wurtzite AlN with Zn on 25% of the cation sites and Ge on 25% of the cation sites, stress-free, one quasi-random Al24Zn12Ge12N48 cell
functional: LDA
remark: the same calculation in r2SCAN+rVV10 missed its lab check
basal-plane high-frequency permittivity ε∞,11, 3 ∥ c: 5.31
electronic contribution-only relative permittivity ε∞,33, 3 ∥ c: 5.53

scandium-doped wurtzite GaN (41.7% of cation sites) with dopants only in alternate basal planes, supercell of Ga₂₈Sc₂₀N₄₈, σij = 0 for all components
functional: LDA
remark: the same calculation in r2SCAN+rVV10 missed its lab check
basal-plane high-frequency permittivity ε∞,11, 3 ∥ c: 6.43
electronic contribution-only relative permittivity ε∞,33, 3 ∥ c: 6.38

wurtzite Al0.67Sc0.33N with Mg on 2.08% of the cation sites and Hf on 2.08% of the cation sites, stress-free, one quasi-random Al30Sc16HfMgN48 cell
functional: LDA
remark: the same calculation in r2SCAN+rVV10 missed its lab check
basal-plane high-frequency permittivity ε∞,11, 3 ∥ c: 5.42
electronic contribution-only relative permittivity ε∞,33, 3 ∥ c: 5.75

Mg/Mo co-substituted wurtzite AlN with cation-site fractions of 12.5% Mg and 4.17% Mo, relaxed lattice parameters and positions (zero stress), one Al₄₀Mg₆Mo₂N₄₈ SQS, no configurational averaging
functional: PBEsol
remark: the same calculation in r2SCAN+rVV10 missed its lab check
basal-plane high-frequency permittivity ε∞,11, 3 ∥ c: 5.15
electronic contribution-only relative permittivity ε∞,33, 3 ∥ c: 5.69

In/Gd co-substituted wurtzite AlN with cation-site fractions of 16.7% In and 16.7% Gd, relaxed lattice parameters and positions (zero stress), one Al₃₂In₈Gd₈N₄₈ SQS, no configurational averaging
functional: r2SCAN
remark: the same calculation in r2SCAN+rVV10 missed its lab check
basal-plane high-frequency permittivity ε∞,11, 3 ∥ c: 5.21
electronic contribution-only relative permittivity ε∞,33, 3 ∥ c: 5.35

wurtzite Al0.67Sc0.33N with Hf on 6.25% of the cation sites and compensating vacancies on 2.08% of the cation sites, stress-free, one quasi-random Al28Sc16Hf3N48 cell
functional: r2SCAN
remark: the same calculation in r2SCAN+rVV10 missed its lab check
basal-plane high-frequency permittivity ε∞,11, 3 ∥ c: 5.13
electronic contribution-only relative permittivity ε∞,33, 3 ∥ c: 5.42

Ca/Zr co-substituted wurtzite GaN with cation-site fractions of 25% Ca and 25% Zr, relaxed lattice parameters and positions (zero stress), one Ga₂₄Ca₁₂Zr₁₂N₄₈ SQS, no configurational averaging
functional: r2SCAN+rVV10
remark: this method missed its lab check
basal-plane high-frequency permittivity ε∞,11, 3 ∥ c: 6.00
electronic contribution-only relative permittivity ε∞,33, 3 ∥ c: 6.10

Ca/Si co-substituted wurtzite Al₀.₆₇Sc₀.₃₃N with cation-site fractions of 8.33% Ca and 8.33% Si, relaxed lattice parameters and positions (zero stress), one Al₂₄Sc₁₆Si₄Ca₄N₄₈ SQS, no configurational averaging
functional: HSE06
remark: the same calculation in r2SCAN+rVV10 missed its lab check
basal-plane high-frequency permittivity ε∞,11, 3 ∥ c: 4.82
electronic contribution-only relative permittivity ε∞,33, 3 ∥ c: 5.00

wurtzite AlN with Mg on 25% of the cation sites and Hf on 25% of the cation sites, stress-free, one quasi-random Al24Mg12Hf12N48 cell
functional: LDA
remark: the same calculation in r2SCAN+rVV10 missed its lab check
basal-plane high-frequency permittivity ε∞,11, 3 ∥ c: 5.42
electronic contribution-only relative permittivity ε∞,33, 3 ∥ c: 5.81

wurtzite Al₀.₆₇Sc₀.₃₃N with 16.7% B on the cation sublattice, (0001)-oriented film at +2% biaxial strain, single Al₂₄Sc₁₆B₈N₄₈ special quasirandom structure
functional: PBEsol
remark: the same calculation in r2SCAN+rVV10 missed its lab check
basal-plane high-frequency permittivity ε∞,11, 3 ∥ c: 5.82
electronic contribution-only relative permittivity ε∞,33, 3 ∥ c: 6.05

Mg/W co-substituted wurtzite GaN with cation-site fractions of 6.25% Mg and 2.08% W, relaxed lattice parameters and positions (zero stress), one Ga₄₄Mg₃WN₄₈ SQS, no configurational averaging
functional: r2SCAN
remark: the same calculation in r2SCAN+rVV10 missed its lab check
basal-plane high-frequency permittivity ε∞,11, 3 ∥ c: 5.47
electronic contribution-only relative permittivity ε∞,33, 3 ∥ c: 5.68

wurtzite AlN with substitutional Mg on 6.25% of cations, charge-compensated by N vacancies on 2.08% of the N sublattice, relaxed lattice parameters and positions (zero stress), one Al₄₅Mg₃N₄₇ SQS, no configurational averaging
functional: PBEsol
remark: the same calculation in r2SCAN+rVV10 missed its lab check
basal-plane high-frequency permittivity ε∞,11, 3 ∥ c: 4.66
electronic contribution-only relative permittivity ε∞,33, 3 ∥ c: 4.95

wurtzite ZnO with Li on 25% of the cation sites and In on 25% of the cation sites, stress-free, one quasi-random Zn24Li12In12O48 cell
functional: LDA
remark: the same calculation in r2SCAN+rVV10 missed its lab check; the gap is narrow, which makes responses unsure
basal-plane high-frequency permittivity ε∞,11, 3 ∥ c: 4.98
electronic contribution-only relative permittivity ε∞,33, 3 ∥ c: 5.14

wurtzite Al0.75Sc0.25N with Gd on 4.17% of the cation sites, stress-free, one quasi-random Al34Sc12Gd2N48 cell
functional: PBEsol
remark: the same calculation in r2SCAN+rVV10 missed its lab check
basal-plane high-frequency permittivity ε∞,11, 3 ∥ c: 5.39
electronic contribution-only relative permittivity ε∞,33, 3 ∥ c: 5.62

wurtzite GaN doped with Zr (12.5% of cation sites), charge-compensated by cation vacancies (4.17% of cation sites), relaxed lattice parameters and positions (zero stress), one Ga₄₀Zr₆N₄₈ SQS, no configurational averaging
functional: HSE06
remark: the same calculation in r2SCAN+rVV10 missed its lab check
basal-plane high-frequency permittivity ε∞,11, 3 ∥ c: 5.35
electronic contribution-only relative permittivity ε∞,33, 3 ∥ c: 5.46

wurtzite AlN with Y on 16.7% of the cation sites, with the dopants filling whole columns along c, stress-free, Al40Y8N48 cell
functional: PBEsol
remark: the same calculation in r2SCAN+rVV10 missed its lab check
basal-plane high-frequency permittivity ε∞,11, 3 ∥ c: 5.16
electronic contribution-only relative permittivity ε∞,33, 3 ∥ c: 5.21

Zn/Hf co-substituted wurtzite AlN with cation-site fractions of 8.33% Zn and 8.33% Hf, (0001)-oriented film at +1% biaxial strain, single Al₄₀Zn₄Hf₄N₄₈ special quasirandom structure
functional: r2SCAN+rVV10
remark: this method missed its lab check
basal-plane high-frequency permittivity ε∞,11, 3 ∥ c: 4.63
electronic contribution-only relative permittivity ε∞,33, 3 ∥ c: 4.90

wurtzite GaN with B on 16.7% of the cation sites, (0001) film at +1% biaxial strain, one quasi-random Ga40B8N48 cell
functional: r2SCAN
remark: the same calculation in r2SCAN+rVV10 missed its lab check
basal-plane high-frequency permittivity ε∞,11, 3 ∥ c: 5.42
electronic contribution-only relative permittivity ε∞,33, 3 ∥ c: 5.58

wurtzite GaN with Gd on 16.7% of the cation sites, (0001) film at -3% biaxial strain, one quasi-random Ga40Gd8N48 cell
functional: r2SCAN+rVV10
remark: this method missed its lab check
basal-plane high-frequency permittivity ε∞,11, 3 ∥ c: 5.76
electronic contribution-only relative permittivity ε∞,33, 3 ∥ c: 6.05

wurtzite ZnO doped with La (12.5% of cation sites), charge-compensated by cation vacancies (6.25% of cation sites), relaxed lattice parameters and positions (zero stress), one Zn₃₉La₆O₄₈ SQS, no configurational averaging
functional: r2SCAN
remark: the same calculation in r2SCAN+rVV10 missed its lab check
basal-plane high-frequency permittivity ε∞,11, 3 ∥ c: 4.16
electronic contribution-only relative permittivity ε∞,33, 3 ∥ c: 4.23

wurtzite ZnO with Mg on 66.7% of the cation sites, (0001) film at -3% biaxial strain, one quasi-random Mg32Zn16O48 cell
functional: PBEsol
remark: the same calculation in r2SCAN+rVV10 missed its lab check
basal-plane high-frequency permittivity ε∞,11, 3 ∥ c: 3.46
electronic contribution-only relative permittivity ε∞,33, 3 ∥ c: 3.57

wurtzite GaN with Ca on 25% of the cation sites and Hf on 25% of the cation sites, stress-free, one quasi-random Ga24Ca12Hf12N48 cell
functional: r2SCAN
remark: the same calculation in r2SCAN+rVV10 missed its lab check
basal-plane high-frequency permittivity ε∞,11, 3 ∥ c: 5.72
electronic contribution-only relative permittivity ε∞,33, 3 ∥ c: 5.87

w-Al₀.₇₅Sc₀.₂₅N:(Si,C) with Si substituting 4.17% of cations and C substituting 4.17% of anions, relaxed lattice parameters and positions (zero stress), one Al₃₄Sc₁₂Si₂C₂N₄₆ SQS, no configurational averaging
functional: PBEsol
remark: the same calculation in r2SCAN+rVV10 missed its lab check
basal-plane high-frequency permittivity ε∞,11, 3 ∥ c: 5.33
electronic contribution-only relative permittivity ε∞,33, 3 ∥ c: 5.64

Ca/Hf co-substituted wurtzite AlN with cation-site fractions of 16.7% Ca and 16.7% Hf, (0001)-oriented film at -3% biaxial strain, single Al₃₂Ca₈Hf₈N₄₈ special quasirandom structure
functional: r2SCAN+rVV10
remark: this method missed its lab check
basal-plane high-frequency permittivity ε∞,11, 3 ∥ c: 4.97
electronic contribution-only relative permittivity ε∞,33, 3 ∥ c: 5.13

wurtzite GaN with Zn on 16.7% of the cation sites and Zr on 16.7% of the cation sites, stress-free, one quasi-random Ga32Zn8Zr8N48 cell
functional: r2SCAN
remark: the same calculation in r2SCAN+rVV10 missed its lab check
basal-plane high-frequency permittivity ε∞,11, 3 ∥ c: 6.08
electronic contribution-only relative permittivity ε∞,33, 3 ∥ c: 6.24

wurtzite AlN with Mg on 25% of the cation sites and Ta on 12.5% of the cation sites, (0001) film at +3% biaxial strain, one quasi-random Al30Mg12Ta6N48 cell
functional: PBEsol
remark: the same calculation in r2SCAN+rVV10 missed its lab check
basal-plane high-frequency permittivity ε∞,11, 3 ∥ c: 5.28
electronic contribution-only relative permittivity ε∞,33, 3 ∥ c: 5.80

Be/Ge co-substituted wurtzite GaN with cation-site fractions of 8.33% Be and 8.33% Ge, relaxed lattice parameters and positions (zero stress), one Ga₄₀Be₄Ge₄N₄₈ SQS, no configurational averaging
functional: HSE06
remark: the same calculation in r2SCAN+rVV10 missed its lab check
basal-plane high-frequency permittivity ε∞,11, 3 ∥ c: 5.07
electronic contribution-only relative permittivity ε∞,33, 3 ∥ c: 5.23

wurtzite AlN with Si on 6.25% of the cation sites and compensating vacancies on 2.08% of the cation sites, (0001) film at +3% biaxial strain, one quasi-random Al44Si3N48 cell
functional: LDA
remark: the same calculation in r2SCAN+rVV10 missed its lab check
basal-plane high-frequency permittivity ε∞,11, 3 ∥ c: 4.56
electronic contribution-only relative permittivity ε∞,33, 3 ∥ c: 4.72

wurtzite AlN with 8.33% In on the cation sublattice, (0001)-oriented film at -1% biaxial strain, single Al₄₄In₄N₄₈ special quasirandom structure
functional: r2SCAN+rVV10
remark: this method missed its lab check
basal-plane high-frequency permittivity ε∞,11, 3 ∥ c: 4.35
electronic contribution-only relative permittivity ε∞,33, 3 ∥ c: 4.57

wurtzite Al₀.₆₇Sc₀.₃₃N with 16.7% Ga on the cation sublattice, relaxed lattice parameters and positions (zero stress), one Al₂₄Sc₁₆Ga₈N₄₈ SQS, no configurational averaging
functional: r2SCAN
remark: the same calculation in r2SCAN+rVV10 missed its lab check
basal-plane high-frequency permittivity ε∞,11, 3 ∥ c: 5.14
electronic contribution-only relative permittivity ε∞,33, 3 ∥ c: 5.37

Zn/Ti co-substituted wurtzite AlN with cation-site fractions of 4.17% Zn and 4.17% Ti, relaxed lattice parameters and positions (zero stress), one Al₄₄Zn₂Ti₂N₄₈ SQS, no configurational averaging
functional: LDA
remark: the same calculation in r2SCAN+rVV10 missed its lab check
basal-plane high-frequency permittivity ε∞,11, 3 ∥ c: 4.71
electronic contribution-only relative permittivity ε∞,33, 3 ∥ c: 5.00

wurtzite AlN with B on 8.33% of the cation sites, with the dopants confined to every second basal plane, stress-free, Al44B4N48 cell
functional: r2SCAN+rVV10
remark: this method missed its lab check
basal-plane high-frequency permittivity ε∞,11, 3 ∥ c: 4.27
electronic contribution-only relative permittivity ε∞,33, 3 ∥ c: 4.44